First-principles data

ordered Ga0.2Al0.8As0.6P0.4 (space group P21, no. 4), substitutional Ge impurity at the As site / the study of a defect (r2SCAN, along one configuration coordinate) / room-temperature width of the acceptor's emission band 0.21 eV / defect's Huang-Rhys factor 3.7
Bi2MgO4 (space group P42/mbc, no. 135), substitutional Pb impurity at the Bi site / r2SCAN / room-temperature width of the acceptor's emission band 0.55 eV
Se2S7 (space group P31, no. 144), substitutional As impurity at the Se site / the study of a defect (r2SCAN+rVV10, along one configuration coordinate) / room-temperature width of the acceptor's emission band 0.27 eV / defect's Huang-Rhys factor 7.0
ordered Cs0.5K0.5CuTe0.5S0.5 (space group Pmmn, no. 59), substitutional Ni impurity at the Cu site / the study of a defect (r2SCAN, along one configuration coordinate) / room-temperature width of the acceptor's emission band 0.30 eV / defect's Huang-Rhys factor 20.3
ThNF (thorium nitride fluoride) (space group Pnma, no. 62), substitutional C impurity at the N site / the study of a defect (r2SCAN, along one configuration coordinate) / room-temperature width of the acceptor's emission band 0.49 eV / defect's Huang-Rhys factor 12.6
MgBeS2 (space group Pna21, no. 33), substitutional P impurity at the S site / the study of a defect (r2SCAN, along one configuration coordinate) / room-temperature width of the acceptor's emission band 0.46 eV / defect's Huang-Rhys factor 11.8
La2MgS4 (space group Fd-3m, no. 227), substitutional Ca impurity at the La site / the study of a defect (r2SCAN, along one configuration coordinate) / room-temperature width of the acceptor's emission band 0.48 eV / defect's Huang-Rhys factor 29.7
Li4CdTe3 (space group C2221, no. 20), substitutional Sb impurity at the Te site / the study of a defect (r2SCAN+rVV10, along one configuration coordinate) / room-temperature width of the acceptor's emission band 0.36 eV / defect's Huang-Rhys factor 13.4
tetragonal SiS2 (space group I-42d), P on S's site / the study of a defect (r2SCAN, along one configuration coordinate) / room-temperature width of the acceptor's emission band 0.40 eV / defect's Huang-Rhys factor 6.8
CsCuSnS3 (space group P4/mcc, no. 124), substitutional Ni impurity at the Cu site / the study of a defect (r2SCAN, along one configuration coordinate) / room-temperature width of the acceptor's emission band 0.32 eV / defect's Huang-Rhys factor 13.6
PtSbSiS4Br3 (space group P-1, no. 2), substitutional B impurity at the Si site / the study of a defect (r2SCAN+rVV10, along one configuration coordinate) / room-temperature width of the acceptor's emission band 0.32 eV / defect's Huang-Rhys factor 13.0
BaCu2GeSe4 (space group P3121), As on Se's site / r2SCAN / room-temperature width of the acceptor's emission band 0.20 eV